DFT results

When a free-standing (110) film of 8 cation layers cut from cubic (fluorite, Fm-3m) CeO2 (with 1 H2O taken up on each face per 42 Å² cell) is calculated with r2SCAN+rVV10 (remark: not checked against measurements), the surface stress along the cell's 5.43 Å edge (positive if tensile) is -0.35 N/m, the surface stress perpendicular to the cell's 5.43 Å edge (positive if tensile) is 2.00 N/m and the magnitude of the shear surface stress along the cell's 5.43 Å edge is 0.09 N/m.